DFT results

compound, space group, functional, result
Cu3Ga3SiSe8, "P-4, No. 81", "an independent-particle absorption spectrum (r2SCAN, shifted to HSE06's gap)", independent-particle birefringence Δn in the long-wavelength limit 0.022; difference in optical absorption threshold between polarizations 0.02 eV; static refractive index in the independent-particle approximation 2.74; IPA optical dielectric constant 7.48; computed offset of the absorption edge above Eg 0.04 eV
Cs2NaMoBr6, "Fm-3m, No. 225", "r2SCAN+U+rVV10 with independent particles and r2SCAN+U+rVV10's gap, at long wavelengths", independent-particle birefringence Δn in the long-wavelength limit 0.001; static refractive index in the independent-particle approximation 1.90
KInTe2, "I4/mcm, No. 140", "an independent-particle absorption spectrum (r2SCAN+rVV10, shifted to HSE06's gap)", independent-particle birefringence Δn in the long-wavelength limit 0.292; difference in optical absorption threshold between polarizations 0.17 eV; static refractive index in the independent-particle approximation 2.64; IPA optical dielectric constant 6.98; theoretical maximum solar cell efficiency for a film 50 nm thick 4.7 %; computed offset of the absorption edge above Eg 0.79 eV
hexagonal perovskite RbMgH3, -, "r2SCAN with independent particles and HSE06's gap, at long wavelengths", independent-particle birefringence Δn in the long-wavelength limit 0.002; static refractive index in the independent-particle approximation 1.79
orthorhombic Sr2Si, "Pnma, No. 62", "r2SCAN+rVV10 with independent particles and HSE06's gap, at long wavelengths", independent-particle birefringence Δn in the long-wavelength limit 0.039; static refractive index in the independent-particle approximation 3.54
Lu2TeO6, "P4_2/mnm, No. 136", "r2SCAN with independent particles and HSE06's gap, at long wavelengths", independent-particle birefringence Δn in the long-wavelength limit 0.080; static refractive index in the independent-particle approximation 1.92
Y4O4S3, "Amm2, No. 38", "r2SCAN with independent particles and HSE06's gap, at long wavelengths", independent-particle birefringence Δn in the long-wavelength limit 0.466; static refractive index in the independent-particle approximation 2.29
Cu2BeSiTe4, "I-4, No. 82", "r2SCAN with independent particles and HSE06's gap, at long wavelengths", independent-particle birefringence Δn in the long-wavelength limit 0.002; static refractive index in the independent-particle approximation 3.05
Mg2ZnS3, "Cc, No. 9", "r2SCAN with independent particles and HSE06's gap, at long wavelengths", independent-particle birefringence Δn in the long-wavelength limit 0.005; static refractive index in the independent-particle approximation 2.07
Bi3AsTe6, "R3m, No. 160", "r2SCAN with independent particles and HSE06's gap, at long wavelengths", independent-particle birefringence Δn in the long-wavelength limit 0.464; static refractive index in the independent-particle approximation 4.94